Computed values

When initially bare β-Si3N4(10-10), after adsorbing 3.0 HCl per nm² (1.32 nm² cell) is calculated with r2SCAN+rVV10 (remark: a rebuilt layer, which a real surface needn't reach), the mean Bader charge before modification of surface N bonded to 1 H of the added atoms is -2.28 e, the mean atoms-in-molecules (AIM) Bader charge after the modification for surface N having 1 added H in its coordination shell is -2.03 e, the ⟨d(N–Si)⟩ of the intact back bonds before modification for surface N bonded to 1 of the added H atoms is 1.614 Å and the mean bond distance from surface N carrying 1 added H to its back-bonded Si neighbors, intact bonds, after modification is 1.699 Å.
We ran rev-vdW-DF2 on dissociation of adsorbed CH3CH2CH2 into CH3CHCH2* and H* on Si-terminated NiSi2(111) (remark: this method missed its lab check) and found that its activation energy (Ea) relative to the adsorbed reactant state is 1.54 eV.
When an oxygen monovacancy in HfO2 (Pca21, #29) (O sublattice position coordinated by 4 Hf atoms, mean separation 2.18 Å, total spin magnetization 0 μB (charge state +2), 1 μB (charge state +1), metastable state of the +1 defect) is calculated with DFT-r2SCAN (remark: such barriers missed their lab check, and real ones can be far lower), the Marcus barrier for electron capture in charge state +2 is 0.08 eV, the classical thermal barrier for hole capture from the 1D configuration-coordinate model, starting charge state +1 is 0.71 eV and the ΔEb for h⁺ capture (Marcus), initial charge state +1 is 0.47 eV.
When an O-Hf3 dangling bond near the amorphous-HfO2/monolayer-WS2 heterointerface (z = 1.5 Å into amorphous HfO2, with z = 0 at interface 2) is calculated with HSE06+D3(BJ) (remark: one site in one model), the total spin magnetic moment (q = -1) is 0.00 Bohr magnetons, the shortest bond length of the O atom, to Hf, charge state -1 is 2.069 Å and the Q(O) from IAO analysis, charge state -1 is -0.82 e.
We ran DFT-r2SCAN on non-polar orthorhombic (Pbcn) HfO2 with Ca on 3.12% of the cation sites and compensating vacancies on 1.56% of the O sites (clamped to the polar phase's (001) plane at -3% biaxial strain, in its own lowest orientation, one quasi-random Hf31CaO63 cell) (remark: not checked against measurements) and found that its ΔE relative to the polar Pca2_1 film is -20.5 meV per formula unit.
When gaseous BH(NHMe)2 (name: bis(methylamino)borane) is calculated with ωB97M-V//ωB97X-D3(BJ), the N 2p AO contribution to the ionized MO (vertical ionization) is 86 %, the H 1s AO contribution to the ionized MO (vertical ionization) is 11 % and the hole-orbital RMS radius (vertical ionisation) is 1.8 Å.
We ran RPBE on C at the asymmetric 31° grain boundary (-5 -3 4)/(-3 2 1) in θ-CuAl2 (lowest configuration found in the search, areal density 3.63 solute atoms/nm²) (remark: not checked against measurements; the solute changed the boundary's structure; a lower structure may exist) and found that its average segregation energy per solute atom relative to the most stable site in bulk CuAl2 (negative if bound) is -0.53 eV.
When the ligand transfer O* + SF4 → O-SF3* + F*, which hands F to a top Mo atom (originally bonded to 6 O) on unmodified α-MoO3(010) surface (1.29 nm² slab cell) is calculated with r2SCAN+rVV10 (remark: not checked against measurements; the slab may be too thin), the ΔE_ads before reaction (negative if bound) is -0.39 eV, the product energy with respect to the separated reactants is 0.22 eV and the reaction energy from the separated reactants to the product, at the best site found is 0.14 eV.
We ran DFT-r2SCAN on an O atom (bonded to 2 In and 2 Ga; 3.16 Å from the defect) at an O vacancy holding one H (charge -1; as H on metal; the missing O was bonded to 1 In, 1 Ga and 2 Zn; nearest metals Ga at 1.7 Å, Zn at 2.0 Å, Zn at 2.4 Å, In at 3.1 Å and Ga at 3.2 Å) in amorphous InGaZnO4 (remark: such values missed their lab check; a learned potential made the glass; it may ionize in a larger cell; metals trap two of the electrons, and in HSE06 such forms are almost never as stable as charge +1) and found that its nuclear quadrupole coupling constant C_Q of ¹⁷O is 2.85 MHz and its quadrupolar asymmetry is 0.69.
We ran DFT-r2SCAN on Fe3Al2Si4 (Cmcm, #63) (at the r2SCAN equilibrium geometry, lattice constants ordered a < c < b) and found that its mean Fermi velocity vF is 5.55 ×10⁵ m/s.
We ran transition-state theory on r2SCAN on r2SCAN+rVV10 geometries on one CO2 molecule in Si36O75H6 model of amorphous SiO2 with a 1:6 OH-to-Si ratio (remark: not checked against measurements; the glass is a bond-switching model; may hold only below about 10^4 Pa; uncertain by an order of magnitude or more; a real film may be far more permeable; in some cells a lower path may be missing) and found that its median log10 gas permeability over 5 cells (mol·m⁻¹·s⁻¹·Pa⁻¹, dilute limit, 25 °C) is -30.0.
When the reaction AlMe3 → AlMe2* + Me* (dissociative adsorption) on unpassivated Cu(111) surface (in-plane supercell area 0.88 nm²) is calculated with RPBE//r2SCAN+rVV10 (remark: not checked against measurements), the adsorption energy of the reactant before it reacts (negative values mean binding) is 0.38 eV and the E_rxn (product vs. separated reactants) is 0.42 eV.
We ran DFT-r2SCAN on Si on Co's site in fluorite-type CoSi2 (Fm-3m) (remark: not checked against measurements) and found that its trace of the relaxation volume tensor is 7.3 Å^3, its strain derivative of the formation energy under tensile biaxial strain in the (001) plane is -72 meV/% and its strain coefficient of the formation energy for uniaxial stress along [100], tension positive is -22 meV/%.
We ran rev-vdW-DF2//r2SCAN+rVV10 on the reaction Ga* + 3 F* + 3 CH3SH(g) → Ga vacancy + Ga(SCH3)3(g) + 3 HF(g) at a top Ga atom (originally bonded to 3 F and 2 O) on fluorinated β-Ga2O3(010), with 11.6 F per nm² (1.37 nm² cell) (remark: r2SCAN+rVV10 missed its lab check on which materials etch; the surface is metastable, as it has a lower form) and found that its overall reaction energy, normalized per atom removed is 3.47 eV.
We ran ωB97M-V//r2SCAN+rVV10 on SiF2 adsorbed on fluorinated α-Al2O3(0001), with 15.3 bridging F per nm² (coverage 0.73 per nm², intact) (remark: not checked against measurements) and found that its electronic adsorption energy ΔE_ads, exothermic negative is -0.24 eV.
We ran optB88-vdW//rev-vdW-DF2 on dissociation of adsorbed AlCl2F into AlClF* and Cl* on Al-terminated Al3Ta(110) (remark: the same calculation in rev-vdW-DF2 missed its lab check) and found that its activation energy (Ea) relative to the adsorbed reactant state is 0.63 eV and its energy of the activated complex relative to the reactant in the gas phase is -1.76 eV.
When a surface Ru atom (bonded to 9 Ru, and to Cl of the adsorbate; level with the adsorbate-free surface's top heavy atom; one of 4 alike) beside reacted SiMe2Cl2 (split into C2H6ClSi (on Ru) and Cl (on Ru)) on Ru(0001) (clean surface) (adsorbed at an areal density of 0.99/nm²) is calculated with r2SCAN ΔSCF on r2SCAN+rVV10 geometries (remark: its lab check passed, but had no case like this; other products may be lower), the binding energy Eb of the ruthenium 3d5/2 level with respect to the Fermi energy after calibration to one experimental line is 279.71 eV, the Ru 3d5/2 core-level shift with respect to the substrate line is -0.28 eV, the initial-state contribution to the substrate-referenced ruthenium 3d5/2 binding-energy shift is -0.23 eV and the final-state relaxation term in BE(Ru 3d5/2) − BE(substrate Ru 3d5/2) is -0.05 eV.
We ran scalar-relativistic Hartree-Fock on the isolated neutral B–Pb diatomic system (lowest state identified, atoms colliding head-on, vs. initial relative kinetic energy) (remark: not checked against measurements; lacks spin-orbit coupling, which matters here) and found that its minimum approach distance at an energy of 1 eV is 1.776 Å, its minimum approach distance at an energy of 3 eV is 1.662 Å, its minimum approach distance at an energy of 10 eV is 1.434 Å, its minimum approach distance at an energy of 30 eV is 1.166 Å and its minimum approach distance at an energy of 100 eV is 0.880 Å.
We ran r2SCAN+rVV10//rev-vdW-DF2 on the elementary step HF(ads) + O(ads) → OH(ads) + F(ads) on Ir(211) (remark: the same calculation in rev-vdW-DF2 missed its lab check) and found that its ΔE‡ from the separately adsorbed reactants is 0.01 eV.
We ran PBEsol + Boltzmann transport with a constant relaxation time on CaPtIn2 (Cmcm, #63) (at the r2SCAN equilibrium geometry, lattice constants ordered a < c < b) (remark: the same calculation in r2SCAN missed its lab check on Hall coefficients for a constant mean free path) and found that its ordinary low-field Hall coefficient RH for B ∥ a at 295 K (negative for electrons) is -0.923 ×10⁻¹⁰ m³/C, its low-field Hall coefficient R0 for H ∥ b at T = 295 K is 1.80 ×10⁻¹⁰ m³/C, its ordinary weak-field Hall coefficient at 295 K with the field along the c axis (negative for electron-like carriers) is -0.149 ×10⁻¹⁰ m³/C and its ordinary ⟨RH⟩ (295 K, B → 0, orientation average) is 0.243 ×10⁻¹⁰ m³/C.
When P21/c ZrO2 with 6.25% of the cations replaced by Mg, charge-balanced by O vacancies at 3.12% site concentration (fully relaxed, single Zr30Mg2O62 SQS) is calculated with DFT-PBEsol (remark: not checked against measurements), the minimum pseudocubic lattice parameter is 5.136 Å, the bpc (apc ≤ bpc ≤ cpc) is 5.177 Å and the longest pseudocubic lattice constant is 5.298 Å.
We ran DFT-r2SCAN on (Mg, Mo)-codoped w-GaN with Mg on 25% and Mo on 8.33% of cation sites (cell and ions relaxed to zero stress, one Ga32Mg12Mo4N48 SQS cell, single ferroelectric domain) (remark: not checked against measurements; the gap is narrow, which makes responses unsure) and found that its second-order elastic constant C11 is 269 GPa, its second-order elastic constant C12 is 109 GPa, its second-order elastic constant C13 is 90 GPa, its second-order elastic constant C33 is 272 GPa and its second-order elastic constant C44 is 74 GPa.
When the gas-phase ion-pair formation e⁻ + Mo(NtBu)Cl → MoCl⁻ + NtBu⁺ (rearranged) + e⁻ is calculated with B2GP-PLYP-D3(BJ)//ωB97X-D3(BJ) (remark: not checked against measurements; a ground state's spin is unsure), the 0 K thermochemical threshold energy is 9.87 eV.
We ran r2SCAN+rVV10 on tetragonal (P42/nmc) ZrO2 with Ti on 12.5% of the cation sites (stress-free, one quasi-random Zr28Ti4O64 cell) (remark: not checked against measurements) and found that its B_VRH is 180 GPa and its Hill shear modulus, GH is 36 GPa.
We ran r2SCAN with semicore states on an O atom (bonded to 1 In and 2 Ga at 1.86 to 2.06 Å) in a-InGaZnO (In:Ga:Zn = 1:4:1) (melt-quench model no. 2, without defects) (remark: such values missed their lab check; a learned potential made the glass) and found that its nuclear quadrupole coupling constant C_Q of ¹⁷O is 5.76 MHz.
We ran r2SCAN+rVV10//rev-vdW-DF2 on the reaction 1/2 CoSi(s) + Si2Cl6(g) → 1/2 CoSi2(s) + 3/2 SiCl4(g) (remark: not checked against measurements) and found that its reaction energy from total electronic energies is -0.28 eV, its Gibbs free energy of reaction at 200 °C and 1 bar partial pressure of each gas is -0.55 eV, its Gibbs free energy of reaction at 300 °C and 1 bar partial pressure of each gas is -0.59 eV and its Gibbs free energy of reaction at 400 °C and 1 bar partial pressure of each gas is -0.64 eV.
We ran RPBE//rev-vdW-DF2 on an adlayer of NH2 on N-terminated ε-TaN(10-11) (1.12 nm² cell) (remark: not checked against measurements; the surface itself rearranges; at best metastable in rev-vdW-DF2; a forced packing, past saturation) and found that its integral formation energy per adsorbate at 12.5 nm⁻², NH3(g)/H2(g) references is -0.01 eV.
We ran ωB97M-V//ωB97X-D3(BJ) on the gas-phase dissociative electron attachment e⁻ + HfCl2(NEtMe) → HfCl2 + NEtMe⁻ (remark: not checked against measurements) and found that its 0 K thermochemical threshold energy is 3.34 eV.
When a freestanding AlN thin film with (0001) orientation and 7 cation layers derived from the wurtzite structure (P63mc) (2×2 surface unit cell (33 Å²) with 3 each of OH⁻ and H⁺ adsorbed on the positive and negative sides, respectively) is calculated with PBEsol on r2SCAN+rVV10 geometries (remark: not checked against measurements), the E_surf (mean of both faces, relative to the crystal and free H2O at 0 K) is -0.10 J m-2, the E_rel (refs. bulk P63mc WZ and free H2O, 0 K) is -15.7 meV per cation and the total-energy change per pair of compensating surface charges, relative to the bare film, with H2O consumed (negative if favored) is -5.219 eV.
We ran r2SCAN+rVV10 on the reaction MoCp2H2 → MoH2(C5H5)* + C5H5* (MoCp2H2 = bis(cyclopentadienyl)dihydridomolybdenum) at a full inhibitor layer of acetylacetone (enol) (bound by Hacac → C5H7O2* + ½ H2; 3.4 per nm²) on clean TiN(100) (in-plane cell area 1.78 nm²) (remark: not checked against measurements; a structure isn't fully relaxed; from a constrained structure, not a true saddle) and found that its ΔE‡ relative to the separated reactants is 4.63 eV, its activation energy from the adsorbed state is 5.19 eV and its transition-state energy difference between the inhibited and uninhibited surfaces (inhibited − uninhibited, each at its best site) is 6.70 eV.
When a substitutional bromine impurity at the oxygen site in anatase TiO2 (I41/amd, #141) is calculated with DFT-r2SCAN, the nearest-neighbour Br–O distance, charge state +7 is 1.74 Å, the Br off-site displacement, q = +7 is 2.29 Å, the nearest-neighbour Br–O distance, charge state +5 is 1.77 Å, the Br off-site displacement, q = +5 is 1.82 Å, the nearest-neighbour Br–O distance, charge state +3 is 2.01 Å and the Br off-site displacement, q = +3 is 1.56 Å.
We ran transition-state theory on r2SCAN+rVV10 on the reaction Si-CH3 + H2O → Si-OH + CH4 of one molecule with one Si-CH3 bond in hydrogenated amorphous silicon carbonitride (a-SiCN:H, 39 at.% H, Si36N22C28H54 cell) (at one representative 1.87 Å Si–C bond, attacked Si coordinated by 1 H and 3 C, leaving C by 3 H and 1 Si at 105°, 113° and 114° to that bond) (remark: not checked against measurements; the glass is a bond-switching model; may be several orders of magnitude too high; no tunnelling or back reaction) and found that its log10 of the rate constant in s⁻¹ from the pre-reaction complex at 25 °C is -27.2 and its log10 of the reaction rate per bond in s⁻¹ at 25 °C, in equilibrium with the gas at 1 bar is -27.5.